We ran DFT (r2SCAN) on interstitial H near the interface of amorphous Al2O3 on bixbyite In2O3(001) (0.6 Å into the amorphous Al2O3 from interface 2, bonded to 1 O at charge +1, bonded to 2 Al at charge -1) (remark: one site in one model; one charge is only metastable; its depth differs with its charge; the same calculation in HSE06 missed its lab check) and found that its +1/-1 transition level above the VBM of bixbyite In2O3 is 3.24 eV.